Computed values

1. V_O defect in the interface region of a-Y₂O₃ on a-SiO₂, 1.3 Å into the amorphous Y2O3 from interface 1, total charge 0, reaction: among the atoms of the O vacancy + H2, a step that breaks Y-O, Y-H, Y-O and Y-H and forms Y-H, Y-O, Y-H and Y-H: HISS (remark: one path at one site in one model; a more direct path may be much lower; an end point may not be fully relaxed; more than one step, with one saddle converged; not checked against measurements) energy of the transition state relative to the neutral site alone and H2 in the gas -0.62 eV
2. normal Si-N bond in the near-interface region of the Si₃N₄/Si(001) stack, 1.7 Å into the amorphous Si3N4 from interface 2, total charge 0, reaction: among the atoms of Si-N + H2, a step that breaks H-H and forms Si-H and N-H: RPBE (remark: one path at one site in one model; a more direct path may be much lower; not checked against measurements) energy of the transition state relative to the neutral site alone and H2 in the gas 3.44 eV